DFT results

Formula	Symmetry	System	Functional	Remark	Highest-frequency Γ mode without LO–TO splitting [cm^-1]
La2Mg3Ca	P4/mmm	-	DFT-PBEsol	without LO-TO splitting	206
InRbSbH	P3m1	at the lattice parameters of RbGaSbH	DFT-r2SCAN	without LO-TO splitting	1502
AlNO4	P21	-	HISS+SOC	without LO-TO splitting	1270
CuZn2CoMg2	C2/m	-	DFT-PBEsol	without LO-TO splitting	319
AlGaCaSe2S2	P21	-	DFT-r2SCAN	without LO-TO splitting	446
SnHgSr	P63mc	-1% axial strain in the [0001] direction	DFT-r2SCAN	without LO-TO splitting	138
copper zinc silicon selenide	I-42m	-	DFT-PBEsol	without LO-TO splitting	397
Sn2HgBeAs4	I-42m	-	DFT-r2SCAN	without LO-TO splitting	482
Cu2Pt3Ba	P6/mmm	-	HSEsol	without LO-TO splitting	251
Pd3Al2	I4/mmm	-	PET-OMat-S (machine-learned potential)	without LO-TO splitting	291
Sn2CuAu2Ni	Immm	-	DFT-HSE06	without LO-TO splitting	188
P2Te2S	R-3m	-	HSE06+D3(BJ)	without LO-TO splitting	361
PbBaSe2	P63/mmc	-	HSE12+SOC	without LO-TO splitting	171
Rb2CdF2Cl2	I4/mmm	at 3 GPa	AM05	without LO-TO splitting	387
ZnCu2Ti	F-43m	-	SevenNet-0 (machine-learned potential)	without LO-TO splitting	218
RhIrNb2	P4/mmm	-	SevenNet-0 (machine-learned potential)	without LO-TO splitting	176